Simulation summary

r²SCAN run on Hf3IrCu2Al3 (P-62m), at 12 GPa finished: mean atomic volume = 15 Å³/atom
r²SCAN run on HfZrTi6N8 (Fmmm) finished: mean atomic volume = 10 Å³/atom
optB88-vdW run on 1T-PdSe2 finished: density of electronic states g(E) within roughly 0.2 eV on either side of the Fermi level = 0.412 states/eV per atom, avg. Fermi velocity v_F = 5.379 10⁵ m/s
r²SCAN run on monoclinic Ga2Mn2Y2B (C2/m), +0.5% biaxial strain in the (100) plane finished: distance from gallium to the furthest atom in its first coordination sphere = 2.586 Å, strain component in the direction normal to (100) = -0.337 %
r²SCAN run on ψ-In2Au3 finished: ΔE_f = -0.2 eV atom⁻¹
r²SCAN run on orthorhombic FeCe2Ge4 (Amm2), +2% uniaxial strain along [100], other dimensions held finished: density of electronic states g(E) within roughly 0.2 eV on either side of the Fermi level = 1.108 states/eV per atom, spin polarisation near the Fermi level = 29.98 %, maximum local spin moment = 1.859 μ_B
r2SCAN+SOC run on orthorhombic Sn3Ti3Sc2Zr (Amm2) finished: ΔE_f = -0.5 eV atom⁻¹
PET-OMat-S (machine-learned potential) run on tetragonal NiPt12Re3 (P4/mmm) finished: wavenumber of the lowest-lying optical phonon at the Brillouin zone centre (negative if imaginary) = 42.63 cm-1
r²SCAN run on monoclinic TaLaBa2O6 (C2/m), +1% uniaxial strain along [100] (remark: doubtful) finished: electron effective mass m* = 0.76 m0
HLE16 run on tetragonal TiKRbCl6 (I-4) (remark: doubtful) finished: harmonic mean of the directional hole effective masses = 2.314 m0
GFN1-xTB (tight binding) run on cubic GaPtW4S8 (F-43m) (remark: without LO-TO splitting) finished: top zone-centre optical mode = 598 cm-1
LDA+U run on monoclinic FeOCl (P2/c), on the lattice of FeOBr finished: maximum local spin moment = 3.996 μ_B